HfTi$_{2}$V$_{2}$N$_{5}$ (I4/mmm, #139), substitutional Zr impurity at the Hf site, 1/5 substitution / r2SCAN meta-GGA (remark: doubtful: the cells may differ in a second way, such as a distortion that only some of them made, so their differences needn't come from the stated change) / average DOS within approximately ±0.4 eV of the Fermi level 0.437 states/eV per atom
CoPtNi$_{2}$Al$_{4}$ (I4/mmm, #139), substitutional Si impurity at the Al site, 1/16 substitution / r2SCAN meta-GGA / average DOS within approximately ±0.4 eV of the Fermi level 0.349 states/eV per atom / spin polarization near E$_{F}$ -9.84 % / total spin magnetic moment of the cell 6.024 μ_B / largest on-site spin moment 1.296 μ_B
CaMnFeSi2 (I-4m2) / rev-vdW-DF2 / average DOS within approximately ±0.4 eV of the Fermi level 0.664 states/eV per atom / spin polarization near E$_{F}$ -29.98 % / largest on-site spin moment 1.994 μ_B
Sr$_{3}$Pt$_{4}$Al$_{4}$ (I-42m, #121), substitutional Zn impurity at the Al site, 1/12 substitution / DFT (PBEsol) / average DOS within approximately ±0.4 eV of the Fermi level 0.456 states/eV per atom
InAu$_{2}$Sb (Pmma, #51) / r2SCAN meta-GGA / average DOS within approximately ±0.4 eV of the Fermi level 0.363 states/eV per atom
AuAl (Pnma), Zn substituting for Al, 6.25% Zn / HSE06 hybrid DFT / average DOS within approximately ±0.4 eV of the Fermi level 0.206 states/eV per atom
Al$_{5}$BN$_{3}$As$_{3}$ (P3m1, #156), substitutional P impurity at the N site (site 1 of 3), 1/12 substitution / HSE12 / average DOS within approximately ±0.4 eV of the Fermi level 0.053 states/eV per atom
TaWMoP$_{3}$ (Pmm2, #25), neutral Ta vacancy (site 1 of 2), 48-atom simulation cell / HSE06 hybrid DFT / average DOS within approximately ±0.4 eV of the Fermi level 0.284 states/eV per atom
MgSc4Ag2Zn (R-3m) / MS-PBEl / average DOS within approximately ±0.4 eV of the Fermi level 0.872 states/eV per atom
YSi$_{3}$ (I4/mmm, #139), substitutional Mo impurity at the Y site (site 2 of 2), doped with 6.25% molybdenum / DFT (PBEsol) / average DOS within approximately ±0.4 eV of the Fermi level 0.379 states/eV per atom
Ta$_{4}$GaGeC$_{2}$ (P-6m2, #187) / r2SCAN meta-GGA / average DOS within approximately ±0.4 eV of the Fermi level 0.369 states/eV per atom
TiPdTe$_{4}$ (P-3m1, #164), substitutional Ni impurity at the Pd site, 1/4 substitution / HSE06 hybrid DFT / average DOS within approximately ±0.4 eV of the Fermi level 0.440 states/eV per atom